Simulation summary

| Compound | Case | Theory | d<sub>min</sub>(Cl_molecule–Zr_surface) [Å] | d<sub>min</sub>(Mo_molecule–O_surface) [Å] | Height of the precursor Mo atom above the topmost heavy atom of the undisturbed layer [Å] | Adsorbate net charge from Bader analysis [e] |
|---|---|---|---|---|---|---|
| hydroxylated monoclinic ZrO<sub>2</sub>(-111) facet bearing 4.5 bridging OH groups per square nanometer | MoCl5 adsorbed on a full inhibitor layer of aniline (bound by aniline + OH* → C6H6N* + H2O; 2.3 per nm²), less one molecule per cell,, 1.33 nm² cell | r2SCAN+rVV10 | 2.69 | 2.09 | -0.6 | -0.92 |